{"formula": "MgScPdNi", "sg": "F4̄3m, No. 216", "xc": "r²SCAN+rVV10", "volume [Å³ per atom]": 15.7}